First-principles data

Compound  Space group  System  Method  Remark  Result
interstitial H at the coincidence interface of Al3Sc(111) with N-terminated wurtzite AlN(000-1)  -  one solute atom per 1.16 nm², matched at 4:13 surface cells, rotated by 13.9°, AlN strained by 3.2% and 3.2%  PBEsol  not checked against measurements; an idealized interface, with no sites tried inside the AlN  interstitial segregation energy from bulk Al3Sc at the lowest-energy segregation site (negative if exothermic) -0.95 eV
gaseous SiEt(OMe)  -  name: ethyl(methoxo)silicon  binary-encounter-Bethe (BEB) theory on G0W0 levels//ωB97X-D3(BJ)  not checked against measurements  electron-impact total ionization cross section (TICS) at 70 eV 14.6 Å²; electron-impact total ionization cross section (TICS) at 100 eV 14.1 Å²; electron-impact total ionization cross section (TICS) at 200 eV 11.0 Å²; electron-impact total ionization cross section (TICS) at 500 eV 6.39 Å²; electron-impact total ionization cross section (TICS) at 1000 eV 3.86 Å²
amorphous indium zinc oxide with an atomic In:Zn ratio of 2:1  -  O atom (of a hydroxyl; neighbours In at 2.13 Å (which has 5 O), Zn at 2.25 Å (4 O), In at 2.28 Å (6 O); H at 1.018 Å; 1.02 Å from the defect) at interstitial H (charge +1; as a hydroxyl; nearest metals In at 2.5 Å, In at 2.6 Å, Zn at 2.7 Å, In at 2.8 Å and Zn at 2.9 Å)  r2SCAN with a full core hole  such values missed their lab check; a learned potential made the glass  shift in the O K-edge absorption threshold with respect to the same atom without the defect 1.86 eV; defect-induced shift of the same atom's O K-edge absorption centroid 1.24 eV
one excess Fe atom in organosilicate low-k dielectric (SiCOH) with 1/4 of bridges as CH2  -  charge q = +1, E_F − E_VBM = E_g/2, mean of the per-cell minimum-energy sites  r2SCAN  not checked against measurements; the glass is a bond-switching model  E_sol vs. bulk Fe 3.33 eV; solution energy relative to an isolated Fe atom -1.29 eV
ZrB2  P6/mmm  cleavage along the (10-10) plane, AlB2 prototype, cleavage through the 0.91 Å interlayer gap, complementary B and Zr terminations  r2SCAN  -  areal density of broken bonds 62.2 per nm²; constrained (uniaxial-strain) modulus M normal to the plane 575 GPa
pristine (110) facet of Cu  -  ordered monolayer of the phosphonic acid C12H27O3P (R-PO(OH)2 → RPO3H* + ½ H2, R = dodecyl), grafting density 3.72 molecules/nm², 1 per simulation cell  optB88-vdW on rev-vdW-DF2 geometries  not checked against measurements; a thicker slab binds a little more weakly  reaction energy per molecule relative to the uncoated surface and gas-phase molecules (negative = favorable) -3.34 eV
beta-Si3N4  P63/m  Cd on Si's site, charge -2, no free-carrier scattering, 1e20 defects/cm³, averaged over directions  r2SCAN + T-matrix and Boltzmann transport  this method missed its lab check on dopants that give free carriers; the defect's scattering is probably a little low; this method makes the pure crystal's conductivity far too high  300 K thermal resistivity rise due to defects 14 m K/kW
tetragonal (P42/nmc) ZrO2 with Al on 12.5% of the cation sites and compensating vacancies on 3.12% of the O sites  -  clamped to the polar phase's (111) plane at -2% biaxial strain, in its own lowest orientation, one quasi-random Zr28Al4O62 cell  PBEsol  the same calculation in r2SCAN+rVV10 missed its lab check; the tetragonal cell is distorted, and is tetragonal only on average  energy relative to the antipolar Pbca film -73.7 meV per formula unit